palladium rhodium telluride (Pd30Rh6Te23) [P1] | r²SCAN | D_calc: 8.88 g/cm³ | formation energy ΔEcp relative to the most competing phases: 49 meV atom⁻¹ | cohesion energy: 3.86 eV atom⁻¹ | N(EF): 0.44 per eV per atom
Mg2LaPN4 [P3_121] | r²SCAN | D_calc: 4.51 g/cm³ | formation energy ΔEcp relative to the most competing phases: 13 meV atom⁻¹ | cohesion energy: 4.95 eV atom⁻¹
titanium copper carbide (Ti4CuC3) [P6_3/mmc], no spin | r²SCAN | D_calc: 5.24 g/cm³ | cohesion energy: 6.43 eV atom⁻¹ | N(EF): 0.583 per eV per atom
Au4Re3Ta6Ti2Hf4 [Cmmm] | PBEsol | D_calc: 16.19 g/cm³ | formation energy ΔEcp relative to the most competing phases: 86 meV atom⁻¹ | N(EF): 0.43 per eV per atom
indium aluminum oxide (InAlO3) [P6_3/mmc] | r²SCAN | D_calc: 5.80 g/cm³ | formation energy ΔEcp relative to the most competing phases: 32 meV atom⁻¹ | cohesion energy: 5.45 eV atom⁻¹
Ti3Al5 [Pmmm] | r²SCAN | D_calc: 3.66 g/cm³ | formation energy ΔEcp relative to the most competing phases: 14 meV atom⁻¹ | cohesion energy: 4.45 eV atom⁻¹ | N(EF): 0.52 per eV per atom
sodium manganese oxide (Na4Mn11O24) [P1] | r²SCAN+U | D_calc: 4.14 g/cm³ | formation energy ΔEcp relative to the most competing phases: 49 meV atom⁻¹
HgZn3Ge4I16 [Pm] | r²SCAN | D_calc: 4.61 g/cm³ | formation energy ΔEcp relative to the most competing phases: 11 meV atom⁻¹ | cohesion energy: 2.13 eV atom⁻¹
TlCdHgNbZr4B8 [P3m1] | PBEsol | D_calc: 8.50 g/cm³ | formation energy ΔEcp relative to the most competing phases: 58 meV atom⁻¹ | N(EF): 0.28 per eV per atom
CrRhTe2 [P-3m1] | r²SCAN | D_calc: 7.93 g/cm³ | formation energy ΔEcp relative to the most competing phases: 96 meV atom⁻¹ | cohesion energy: 3.68 eV atom⁻¹ | N(EF): 0.62 per eV per atom
Cs3AsO [Cm] | r²SCAN | D_calc: 4.52 g/cm³ | formation energy ΔEcp relative to the most competing phases: 26 meV atom⁻¹ | cohesion energy: 2.53 eV atom⁻¹
Ti3Ta2Re4Pd [P4/mmm] | r²SCAN | D_calc: 14.47 g/cm³ | formation energy ΔEcp relative to the most competing phases: 33 meV atom⁻¹ | cohesion energy: 6.94 eV atom⁻¹ | N(EF): 0.49 per eV per atom
NiV2O6 (nickel metavanadate) [C2/m] | r²SCAN | D_calc: 3.81 g/cm³ | formation energy ΔEcp relative to the most competing phases: 17 meV atom⁻¹ | cohesion energy: 5.68 eV atom⁻¹
LaNiC2 (lanthanum nickel carbide) [Amm2] | r²SCAN | D_calc: 6.61 g/cm³ | formation energy ΔEcp relative to the most competing phases: -33 meV atom⁻¹ | cohesion energy: 6.30 eV atom⁻¹ | N(EF): 0.51 per eV per atom
GaSe [C2/m] | vdW-DF-cx | D_calc: 5.04 g/cm³ | formation energy ΔEcp relative to the most competing phases: 10 meV atom⁻¹; vs measured: GaSe (hexagonal, P63/mmc): density = 5.03 g/cm³
Nb3Ti5B8C4 [R3m], no spin | r²SCAN | D_calc: 5.71 g/cm³ | cohesion energy: 7.07 eV atom⁻¹ | N(EF): 0.225 per eV per atom
ordered Sn1.5Ge1.5N4 [R-3m] | r²SCAN | D_calc: 7.06 g/cm³ | formation energy ΔEcp relative to the most competing phases: 193 meV atom⁻¹ | cohesion energy: 4.16 eV atom⁻¹
In2S3 [Pbcn] | PBEsol | D_calc: 5.09 g/cm³ | formation energy ΔEcp relative to the most competing phases: 29 meV atom⁻¹; vs measured: In2S3 (β, I41/amd): density = 4.61 g/cm³
orthorhombic arsenic pentoxide | r²SCAN | D_calc: 4.45 g/cm³ | formation energy ΔEcp relative to the most competing phases: -144 meV atom⁻¹ | cohesion energy: 4.06 eV atom⁻¹; vs measured: cohesive energy = 4.32 eV per atom; As2O5 (phase not stated): density = 4.32 g/cm³ (amorphous powder)
Ca3NaGeSe3 [P-42m] | r²SCAN | D_calc: 3.62 g/cm³ | formation energy ΔEcp relative to the most competing phases: 64 meV atom⁻¹ | cohesion energy: 4.08 eV atom⁻¹
ThAl4C4 [I4/m] | r²SCAN | D_calc: 5.72 g/cm³ | formation energy ΔEcp relative to the most competing phases: -28 meV atom⁻¹ | cohesion energy: 5.97 eV atom⁻¹
LaTiClF6 [P4/nmm] | r²SCAN | D_calc: 3.94 g/cm³ | formation energy ΔEcp relative to the most competing phases: 18 meV atom⁻¹ | cohesion energy: 5.48 eV atom⁻¹
Sn4Pb3HgCa12As6Se10 [P-3m1] | r²SCAN+rVV10 | D_calc: 5.24 g/cm³ | formation energy ΔEcp relative to the most competing phases: 29 meV atom⁻¹ | cohesion energy: 4.13 eV atom⁻¹ | N(EF): 0.04 per eV per atom
barium gadolinium oxide (BaGdO3) [R-3c] | r²SCAN | D_calc: 6.80 g/cm³ | formation energy ΔEcp relative to the most competing phases: 122 meV atom⁻¹ | cohesion energy: 5.86 eV atom⁻¹ | N(EF): 0.28 per eV per atom
IrSbS [Pca2_1] | r²SCAN | D_calc: 10.25 g/cm³ | formation energy ΔEcp relative to the most competing phases: -107 meV atom⁻¹ | cohesion energy: 4.77 eV atom⁻¹; vs measured: IrSbS (pyrite type, P213): density = 10.45 g/cm³ (298 K, ordered, X-ray density)
Sr5Ta6O20 [Cm] | r²SCAN+rVV10 | D_calc: 7.15 g/cm³ | formation energy ΔEcp relative to the most competing phases: 22 meV atom⁻¹ | cohesion energy: 7.11 eV atom⁻¹
VAg2RbSe3S [C2] | r²SCAN | D_calc: 4.69 g/cm³ | formation energy ΔEcp relative to the most competing phases: 38 meV atom⁻¹ | cohesion energy: 3.43 eV atom⁻¹
mercury selenide (Hg9Se) [P-1] | r²SCAN+rVV10 | D_calc: 12.36 g/cm³ | cohesion energy: 0.95 eV atom⁻¹ | N(EF): 0.29 per eV per atom
iron telluride (Fe9Te8) [P4mm] | r²SCAN | D_calc: 6.18 g/cm³ | formation energy ΔEcp relative to the most competing phases: 14 meV atom⁻¹ | cohesion energy: 3.65 eV atom⁻¹ | N(EF): 0.37 per eV per atom
titanium vanadium oxide (TiV2O7) [C2/c] | r²SCAN | D_calc: 2.41 g/cm³ | formation energy ΔEcp relative to the most competing phases: 22 meV atom⁻¹ | cohesion energy: 6.12 eV atom⁻¹
La-Pd-Bi compound LaPd15Bi4 [P4/mmm] | r²SCAN | D_calc: 12.19 g/cm³ | formation energy ΔEcp relative to the most competing phases: 33 meV atom⁻¹ | cohesion energy: 4.06 eV atom⁻¹ | N(EF): 0.53 per eV per atom
ordered Rb0.875Li0.125Si [Pa-3] | r²SCAN | D_calc: 2.54 g/cm³ | formation energy ΔEcp relative to the most competing phases: -14 meV atom⁻¹ | cohesion energy: 2.92 eV atom⁻¹